First-principles data

compound	space group	system	theory	result	lab value
Ac2MgO4	I4/mmm	-	HSE06 hybrid DFT	theoretical Eg^SOC 3.86 eV	-
CsAgSe	P63/mmc	(11-20) surface	r2SCAN+rVV10	γ_surf 0.41 J m⁻²	-
InAgTeSe	#33	-	Meep, on r2SCAN+rVV10 with the gap of HSE06	wire-grid PER at 248 nm 47.1 dB; wire-grid transmittance T at λ = 248 nm 42 %	-
Sb2TeSe2	#164	-	G0W0 with spin-orbit coupling	theoretical E_gap 0.70 eV	-
BePbBr4	#141	-	r2SCAN+rVV10	magnetic moment per atom 0.00 μ_B/atom	-
hexagonal osmium monoboride	-	spin-orbit: if heavy	the Boltzmann equation for a metal (r2SCAN, scaled by Ziman's formula, with PBEsol's spin-orbit correction)	phonon-limited resistivity at 77 K from the Ziman formula (r2SCAN, including any spin-orbit correction) 0.82 μΩ·cm	-
ZnB2O4	I-4	temperature: 300	r2SCAN meta-GGA	LTC in the direction of easiest heat flow at 300 K from the phonon Boltzmann equation at the r2SCAN level 28.87 W/m-K; isotope-pure κph at T = 300 K, averaged over directions (BTE, r2SCAN) 29.77 W/m-K; 4-phonon to total scattering rate ratio for heat-carrying modes (phonon BTE, r2SCAN, 300 K) 3.9 %; Λ50 at 300 K (phonon BTE, r2SCAN) 218.9 nm; lattice thermal conductivity along the a axis at 300 K from the Boltzmann transport equation with r2SCAN 28.28 W/m-K; phonon thermal conductivity along b at 300 K from r²SCAN Boltzmann transport calculations 28.28 W/m-K	-
1T-TaSe2	P-3m1	-	rev-vdW-DF2	magnetic moment per atom 0.00 μ_B/atom	-
chromic sulphate (Cr2(SO4)3)	#148	-	r2SCAN+U	mass density 3.08 g/cm³; E_hull (compound itself excluded from the hull) -203 meV/atom	density 3.012 g/cm³ (powder)
NbNa2Se3	#12	-	r2SCAN+rVV10	shear modulus G 27 GPa; elastic modulus 67 GPa	-
sodium cuprate(III) (NaCuO2)	#63	temperature: 300	HSE06 hybrid DFT	largest principal value of the lattice thermal conductivity tensor at 300 K (HSE06, phonon BTE) 15.48 W/m-K; orientation-averaged phonon thermal conductivity at 300 K excluding phonon-isotope scattering (BTE with the HSE06 hybrid functional) 7.40 W/m-K; relative contribution of four-phonon processes to the scattering of heat-carrying modes at 300 K, from the Boltzmann transport equation with HSE06 17.1 %; κ-weighted median phonon MFP (HSE06, BTE, 300 K) 6.8 nm; HSE06 lattice thermal conductivity in the a direction at 300 K from the phonon BTE 2.70 W/m-K; BTE-calculated LTC along the b axis at 300 K using HSE06 3.79 W/m-K	-
Rh3BiS6	#163	-	HSE06 hybrid DFT	theoretical minimum direct band gap 1.37 eV	-
YBiSb2O8	P2/c	-	r2SCAN meta-GGA	formation energy per atom -2.01 eV/atom	-
InAl4Sb5	I-4	carriers: electrons	full matrix elements in PBEsol, on HSE06's bands	μe from full e–ph matrix elements 350 cm2/V·s	-
Sc2SiBSe	P-6m2	(20-23) surface	r2SCAN meta-GGA	γ_surf 1.32 J m⁻²	-
TaLaCa2O6	#2	(1 -1 2) face	r2SCAN meta-GGA	ionization energy 5.74 eV	-